1. beta-Ga2O3 (space group C2/m), complex of an oxygen interstitial and an oxygen interstitial (O_i–O_i), charge -1, spin 1/2, about Ci symmetry, nucleus: Ga with 6 O at 1.94 to 2.11 Å, 4.26 Å from the atom with the most spin, mean of 2 alike: PBEsol on HSE06 geometries (remark: this charge is never the stable one) CQ(⁶⁹Ga) -13.1 MHz, site spin magnetisation (Voronoi-cell integration) 0.003 electrons
2. wurtzite GaN (space group P63mc), silicon atom occupying a nitrogen lattice site (Si_N), charge 0, spin 1/2, about C1 symmetry, nucleus: Ga with 3 N at 1.93 to 1.96 Å and 1 Si at 2.23 Å, 2.23 Å from the atom with the most spin: r2SCAN on HSE06 geometries CQ(⁶⁹Ga) 12.4 MHz, site spin magnetisation (Voronoi-cell integration) 0.036 electrons
3. InGaZnO4 (space group P2/m), manganese atom occupying a gallium lattice site (Mn_Ga), Ga and Zn ordered in rows, charge 0, spin 2, about Cs symmetry, nucleus: Ga with 5 O at 1.87 to 2.18 Å, 3.33 Å from the atom with the most spin, mean of 2 alike: DFT-HSE06 CQ(⁶⁹Ga) 12.0 MHz, asymmetry of the EFG tensor 0.52, site spin magnetisation (Voronoi-cell integration) 0.005 electrons, s-projected spin magnetization within the atom's PAW sphere 0.002 electrons, p contribution to the site's PAW-sphere spin magnetisation 0.002 electrons, Nd↑ − Nd↓ in the atom's PAW sphere 0.001 electrons